Simulation summary

LDA + Kubo-Greenwood on PBEsol geometries run on W in Im-3m, random substitution of tungsten by silicon, mean over directions with stationary atoms, 6.0 defects for every 100 sites of the host lattice (remark: not checked against measurements; spin-orbit coupling, which is left out, would probably raise it) finished: residual resistivity = 55.4 μΩ cm, residual resistivity per defect concentration = 9.2 μΩ cm per % of sites
r2SCAN + Kubo-Greenwood on PBEsol geometries run on TiSi in Pnma, random substitution of silicon by titanium, c = 12.0/100 per lattice site, or 24% relative to Si sites only, static ions, directional average (remark: not checked against measurements; may be somewhat high, as the method gives the perfect crystal a resistivity too; the host has few or slow carriers, so it may be off severalfold; run without spin, though such a defect may be magnetic; the lattice partly rebuilt itself on relaxing; a cell changed shape, which a film might not allow) finished: residual resistivity = 186 μΩ cm, residual resistivity per defect concentration = 16 μΩ cm per % of sites
r2SCAN + Kubo-Greenwood on PBEsol geometries run on HfN in Fm-3m, random substitution of nitrogen by hydrogen, c = 5.8/100 per lattice site, or 12% relative to N sites only, static ions, directional average (remark: not checked against measurements) finished: residual resistivity = 66.6 μΩ cm, residual resistivity per defect concentration = 12 μΩ cm per % of sites
PBEsol + Kubo-Greenwood run on TiC in Fm-3m, random distribution of titanium vacancies, c = 5.8/100 per lattice site, or 12% relative to Ti sites only, static ions, directional average (remark: not checked against measurements; many defects may have changed form on relaxing; some light atoms bonded to each other) finished: residual resistivity = 147 μΩ cm, residual resistivity per defect concentration = 25 μΩ cm per % of sites
r2SCAN + Kubo-Greenwood on PBEsol geometries run on Mo80O20 (amorphous), quenched from the liquid, stationary atoms (remark: this method missed its lab check on glasses; a learned potential made the glass) finished: residual resistivity = 143 μΩ cm
r2SCAN + Kubo-Greenwood on PBEsol geometries run on Mo in Im-3m, random substitution of molybdenum by phosphorus, mean over directions with stationary atoms, 3.0 defects for every 100 sites of the host lattice (remark: not checked against measurements) finished: residual resistivity = 23.7 μΩ cm, residual resistivity per defect concentration = 7.9 μΩ cm per % of sites
LDA + Kubo-Greenwood on PBEsol geometries run on NiSi2 in Fm-3m, random substitution of silicon by boron, c = 5.8/100 per lattice site, or 9% relative to Si sites only, static ions, directional average (remark: not checked against measurements; over 15% unsure, as the sampled cells differ; the extrapolation to zero broadening is over 20% unsure) finished: residual resistivity = 7.3 μΩ cm, residual resistivity per defect concentration = 1.3 μΩ cm per % of sites
PBEsol + Kubo-Greenwood run on AlHf in Cmcm, anti-site disordering, S_LRO = 0.00, versus 1 for the ordered crystal and 0 for random site occupancy, static ions, orientational average (remark: not checked against measurements; the lattice partly rebuilt itself on relaxing; a cell changed shape, which a film might not allow) finished: residual resistivity = 174 μΩ cm
PBEsol + Kubo-Greenwood run on Mo3Si in Pm-3n, random substitution of molybdenum by silicon, c = 12.0/100 per lattice site, or 16% relative to Mo sites only, static ions, directional average (remark: not checked against measurements) finished: residual resistivity = 118 μΩ cm, residual resistivity per defect concentration = 9.9 μΩ cm per % of sites
PBEsol + Kubo-Greenwood run on CoSi2 in Fm-3m, randomly placed Co vacancies, 12.1 per 100 lattice sites, or 36% of the Co sites, atoms at rest, averaged over directions (remark: not checked against measurements) finished: residual resistivity = 98.3 μΩ cm, residual resistivity per defect concentration = 8.1 μΩ cm per % of sites
LDA + Kubo-Greenwood on PBEsol geometries run on NiAl in Pm-3m, randomly placed interstitial C atoms, 2.8 per 100 lattice sites, begun on the site that a learned potential chose, atoms at rest, averaged over directions (remark: not checked against measurements; the interstitials may not be on their most stable site; another site could change it twofold or more; many interstitials left their starting site) finished: residual resistivity = 37.5 μΩ cm, residual resistivity per defect concentration = 13 μΩ cm per % of sites
LDA + Kubo-Greenwood on PBEsol geometries run on Ti in P63/mmc, random substitution of titanium by phosphorus, mean over directions with stationary atoms, 12.0 defects for every 100 sites of the host lattice (remark: not checked against measurements; the lattice partly rebuilt itself on relaxing; a cell changed shape, which a film might not allow) finished: residual resistivity = 157 μΩ cm, residual resistivity per defect concentration = 13 μΩ cm per % of sites
LDA + Kubo-Greenwood on PBEsol geometries run on ZrAl3 in I4/mmm, anti-site disordering, Strukturbericht D023, LRO S = 0.90 vs. 1 for complete order and 0 for random site occupancy, directional average without thermal displacements (remark: not checked against measurements) finished: residual resistivity = 121 μΩ cm
PBEsol + Kubo-Greenwood run on RuSi in Pm-3m, random substitution of ruthenium by silicon, c = 2.8/100 per lattice site, or 6% relative to Ru sites only, static ions, directional average (remark: not checked against measurements; the extrapolation to zero broadening is over 20% unsure) finished: residual resistivity = 23.6 μΩ cm, residual resistivity per defect concentration = 8.3 μΩ cm per % of sites
r2SCAN + Kubo-Greenwood on PBEsol geometries run on AlPt in P213, anti-site disordering, S_LRO = 0.75, versus 1 for the ordered crystal and 0 for random site occupancy, static ions, orientational average (remark: not checked against measurements; the host has few or slow carriers, so it may be off severalfold; spin-orbit coupling, which is left out, would probably raise it) finished: residual resistivity = 151 μΩ cm
r2SCAN + Kubo-Greenwood on PBEsol geometries run on Al3Ni2 in P-3m1, random distribution of nickel vacancies, c = 12.0/100 per lattice site, or 30% relative to Ni sites only, static ions, directional average (remark: not checked against measurements) finished: residual resistivity = 54.8 μΩ cm, residual resistivity per defect concentration = 4.6 μΩ cm per % of sites
LDA + Kubo-Greenwood on PBEsol geometries run on Ir in Fm-3m, randomly placed interstitial C atoms, 5.8 per 100 lattice sites, atoms at rest, averaged over directions (remark: not checked against measurements; spin-orbit coupling, which is left out, would probably raise it) finished: residual resistivity = 11.9 μΩ cm, residual resistivity per defect concentration = 2.1 μΩ cm per % of sites
r2SCAN + Kubo-Greenwood on PBEsol geometries run on Al3Sc (amorphous), quenched from the liquid, stationary atoms (remark: this method missed its lab check on glasses; a learned potential made the glass) finished: residual resistivity = 111 μΩ cm
PBEsol + Kubo-Greenwood run on AlRu in Pm-3m, random distribution of interstitial hydrogen, mean over directions with stationary atoms, 11.8 defects for every 100 sites of the host lattice (remark: not checked against measurements) finished: residual resistivity = 8.5 μΩ cm, residual resistivity per defect concentration = 0.72 μΩ cm per % of sites
PBEsol + Kubo-Greenwood run on Cu in Fm-3m, randomly placed Al atoms on Cu sites, 12.0 per 100 lattice sites, atoms at rest, averaged over directions (remark: not checked against measurements) finished: residual resistivity = 8.8 μΩ cm, residual resistivity per defect concentration = 0.73 μΩ cm per % of sites
PBEsol + Kubo-Greenwood run on VSi2 in P6222, random substitution of silicon by vanadium, c = 3.2/100 per lattice site, or 5% relative to Si sites only, static ions, directional average (remark: not checked against measurements; may be somewhat high, as the method gives the perfect crystal a resistivity too; the host has few or slow carriers, so it may be off severalfold) finished: residual resistivity = 123 μΩ cm, residual resistivity per defect concentration = 39 μΩ cm per % of sites
PBEsol + Kubo-Greenwood run on W2N in I41/amd, random substitution of tungsten by silicon, c = 3.1/100 per lattice site, or 5% relative to W sites only, static ions, directional average (remark: not checked against measurements; many defects may have changed form on relaxing) finished: residual resistivity = 74.2 μΩ cm, residual resistivity per defect concentration = 24 μΩ cm per % of sites
r2SCAN + Kubo-Greenwood on PBEsol geometries run on Al2Cu in I4/mcm, random distribution of interstitial hydrogen, mean over directions with stationary atoms, 11.9 defects for every 100 sites of the host lattice (remark: not checked against measurements) finished: residual resistivity = 22.8 μΩ cm, residual resistivity per defect concentration = 1.9 μΩ cm per % of sites
LDA + Kubo-Greenwood on PBEsol geometries run on Ir65P35 (amorphous), quenched from the liquid, stationary atoms (remark: the same calculation in r2SCAN missed its lab check on glasses; a learned potential made the glass) finished: residual resistivity = 190 μΩ cm